Computed values

## InGaPSb (#160)
DFT (r2SCAN) results
lowest optical phonon frequency at Γ (imaginary shown as negative): 34.80 cm-1

## Au3Ag2 (#12)
r²SCAN+rVV10 results
cell volume per atom: 17.1 Å3/atom

## TiMnRhSn (F-43m), on the lattice of TiMnCoSn
DFT (r2SCAN) results
calculated band gap: 0.24 eV

## SbSeBr (#11)
DFT (LDA) results
cell volume per atom: 28.6 Å3/atom

## Ti2MoAu (#123)
r²SCAN+SOC results
formation enthalpy: -0.40 eV atom⁻¹

## Ti2TaSb (#123)
DFT (PBEsol) results
bulk modulus B: 149 GPa

## ScCu4Cd (F-43m), -1.2% biaxial strain in the (110) plane
DFT (LDA) results
density of states N(E) averaged over approximately EF ± 0.2 eV: 0.486 states/eV per atom
ΔE vs. the undeformed cell: 3.633 meV per atom
avg. in-plane stress (+ = tension): -3.621 GPa

## AuAsTe4 (#12)
WC results
cell volume per atom: 26.9 Å3/atom

## TiMoSi (#46)
PET-MAD-S 1.6 (machine-learned potential) results
formation enthalpy: -0.60 eV atom⁻¹

## Fe6Pt4NiPd (#139)
DFT (r2SCAN) results
density of states N(E) averaged over approximately EF ± 0.4 eV: 0.626 states/eV per atom
spin polarisation near the Fermi level: -56.81 %
highest zone-center phonon frequency of the computed cell: 263.8 cm-1
maximum atom-resolved spin moment: 3.251 μB
formation energy referenced to the P4/mmm phases of Fe3Pt2Pd and Fe3Pt2Ni: 4.776 meV per atom

## In3Pb (#221)
PET-OMat-S (machine-learned potential) results
cell volume per atom: 28.9 Å3/atom

## Ru4NiPd3P4 (P-43m)
DFT (r2SCAN) results
crystallographic density Dx: 8.994 g/cm3
mean distance to the closest neighbouring atom: 2.366 angstrom
a: 5.510 angstrom
average bond length from Pd to its 4 closest atoms: 2.407 angstrom
average bond length from Ni to its 4 closest atoms: 2.324 angstrom